DFT results

We ran r²SCAN on CrTi5N6 (C2/m) and found that its nearest neighbours (Cr–N) is 2.07 Å and its nearest neighbours (Ti–N) is 2.08 Å.
We ran r²SCAN on TiIr7 (Fm-3m) and found that its nearest neighbours (Ir–Ir) is 2.72 Å and its nearest neighbours (Ti–Ir) is 2.72 Å.
When tetragonal ZnCuZrHf (P4mm, no. 99) is calculated with r²SCAN, the nearest neighbours (Hf–Cu) is 2.74 Å, the nearest neighbours (Hf–Zn) is 2.84 Å and the nearest neighbours (Zr–Zn) is 2.89 Å.
We ran r²SCAN on orthorhombic Cu₂RhLa (Pmmn, no. 59) and found that its nearest neighbours (Cu–Cu) is 2.45 Å, its nearest neighbours (Rh–Cu) is 2.58 Å and its nearest neighbours (La–Rh) is 2.80 Å.
When Ca3CuIn3Si2 (P-62m) is calculated with r²SCAN, the nearest neighbours (In–Si) is 2.80 Å, the nearest neighbours (Cu–In) is 2.84 Å and the nearest neighbours (Ca–Cu) is 3.02 Å.
We ran r²SCAN on orthorhombic GaCu₂La₃ (Cmmm, no. 65) and found that its nearest neighbours (La–Cu) is 3.10 Å and its nearest neighbours (La–Ga) is 3.20 Å.
When rhombohedral GaCoO₃ (R-3, no. 148) is calculated with r²SCAN+U, the nearest neighbours (Ga–O) is 1.90 Å and the nearest neighbours (Co–O) is 1.91 Å.
When Rh4Pt4Sb (I4/mmm) is calculated with r²SCAN, the nearest neighbours (Rh–Rh) is 2.74 Å, the nearest neighbours (Rh–Sb) is 2.75 Å and the nearest neighbours (Rh–Pt) is 2.76 Å.
When monoclinic Ba₂PdO₆H₆ (P2₁/c, no. 14) is calculated with r²SCAN, the nearest neighbours (O–H) is 0.97 Å, the nearest neighbours (Pd–O) is 2.03 Å and the nearest neighbours (Ba–O) is 2.69 Å.
We ran r²SCAN on orthorhombic PtNi₃ (Pnma, no. 62) and found that its nearest neighbours (Ni–Pt) is 2.50 Å and its nearest neighbours (Ni–Ni) is 2.53 Å.
When orthorhombic ScNiCsF₆ (Imma, no. 74) is calculated with r²SCAN+U, the nearest neighbours (Ni–F) is 1.97 Å, the nearest neighbours (Sc–F) is 2.00 Å and the nearest neighbours (Cs–F) is 3.03 Å.
When monoclinic Au₂Ba₃Sb₂ (C2/m, no. 12) is calculated with r²SCAN+rVV10, the nearest neighbours (Au–Au) is 2.84 Å, the nearest neighbours (Au–Sb) is 2.95 Å and the nearest neighbours (Ba–Au) is 3.27 Å.
We ran r²SCAN on CaNiSi (P213) and found that its nearest neighbours (Ni–Si) is 2.20 Å and its nearest neighbours (Ca–Ni) is 2.93 Å.
When hexagonal Rb₃Cs₃Te₂Se₄ (P-62m, no. 189) is calculated with r²SCAN+rVV10, the nearest neighbours (Se–Se) is 2.41 Å, the nearest neighbours (Te–Te) is 2.79 Å, the nearest neighbours (Rb–Se) is 3.45 Å and the nearest neighbours (Cs–Se) is 3.69 Å.
When orthorhombic Ag₄RbBr₇ (Immm, no. 71) is calculated with r²SCAN+rVV10, the nearest neighbours (Ag–Br) is 2.60 Å and the nearest neighbours (Rb–Br) is 3.73 Å.
We ran r²SCAN on tetragonal Ag₁₂Ba (I4/mmm, no. 139) and found that its nearest neighbours (Ag–Ag) is 2.77 Å and its nearest neighbours (Ba–Ag) is 3.43 Å.
We ran r²SCAN+rVV10 on orthorhombic RbCsHBr₃ (Cmcm, no. 63) and found that its nearest neighbours (H–Br) is 1.71 Å, its nearest neighbours (Rb–Br) is 3.24 Å and its nearest neighbours (Cs–Br) is 3.42 Å.
When triclinic C₆H₁₀ (P-1, no. 2) is calculated with r²SCAN+rVV10, the nearest neighbours (C–H) is 1.09 Å.
We ran r²SCAN+rVV10 on triclinic CH₆Br₃HgP (P1, no. 1) and found that its nearest neighbours (C–H) is 1.09 Å, its nearest neighbours (P–H) is 1.39 Å and its nearest neighbours (Hg–Br) is 2.54 Å.
We ran r²SCAN+U on orthorhombic VOHF (P2₁2₁2₁, no. 19) and found that its nearest neighbours (O–H) is 0.97 Å, its nearest neighbours (H–F) is 1.80 Å and its nearest neighbours (V–O) is 2.12 Å.
When Ca2ZnIn3 (Cm) is calculated with r²SCAN, the nearest neighbours (Zn–In) is 2.72 Å, the nearest neighbours (In–In) is 2.89 Å and the nearest neighbours (Ca–In) is 3.27 Å.
We ran r²SCAN on SrNiN3 (C2/m) and found that its nearest neighbours (N–N) is 1.15 Å, its nearest neighbours (Ni–N) is 1.68 Å and its nearest neighbours (Sr–N) is 2.50 Å.
When orthorhombic VAg₃F₈ (C222, no. 21) is calculated with r²SCAN, the nearest neighbours (V–F) is 1.80 Å and the nearest neighbours (Ag–F) is 2.10 Å.
When hexagonal ordered Sc₂Sn₀.₅Si₀.₅C (P-6m2, no. 187) is calculated with r²SCAN, the nearest neighbours (Sc–C) is 2.26 Å, the nearest neighbours (Sc–Si) is 2.90 Å and the nearest neighbours (Sc–Sn) is 3.19 Å.
When orthorhombic PtCoO₄ (Fdd2, no. 43) is calculated with r²SCAN+U, the nearest neighbours (Co–O) is 1.89 Å and the nearest neighbours (Pt–O) is 1.94 Å.
We ran r²SCAN+rVV10 on monoclinic BiLa₄SeS₂ (P2/m, no. 10) and found that its nearest neighbours (La–S) is 2.92 Å, its nearest neighbours (La–Se) is 3.12 Å and its nearest neighbours (La–Bi) is 3.20 Å.
When tetragonal Ru₄NiV₃ (I4/mmm, no. 139) is calculated with r²SCAN, the nearest neighbours (V–Ru) is 2.48 Å and the nearest neighbours (Ni–Ru) is 2.59 Å.
When tetragonal AlZn₂Rh₄Mg (P4/mmm, no. 123) is calculated with r²SCAN, the nearest neighbours (Rh–Al) is 2.57 Å, the nearest neighbours (Rh–Zn) is 2.57 Å and the nearest neighbours (Mg–Rh) is 2.63 Å.
When orthorhombic MgFe₂O₉P₂ (Pnma, no. 62) is calculated with r²SCAN+U, the nearest neighbours (P–O) is 1.50 Å, the nearest neighbours (Fe–O) is 1.90 Å and the nearest neighbours (Mg–O) is 2.04 Å.
We ran r²SCAN on tetragonal Ir₄HfCa₂Ge₃ (P-4m2, no. 115) and found that its nearest neighbours (Ir–Ge) is 2.47 Å, its nearest neighbours (Hf–Ir) is 2.60 Å and its nearest neighbours (Ca–Ge) is 3.16 Å.
We ran r²SCAN+rVV10 on orthorhombic Sr₃GeS₄ (Pmm2, no. 25) and found that its nearest neighbours (Ge–S) is 2.54 Å and its nearest neighbours (Sr–S) is 2.92 Å.
We ran r²SCAN+U on monoclinic BaMnS₂O₈ (C2/m, no. 12) and found that its nearest neighbours (S–O) is 1.46 Å, its nearest neighbours (Mn–O) is 2.11 Å and its nearest neighbours (Ba–O) is 2.74 Å.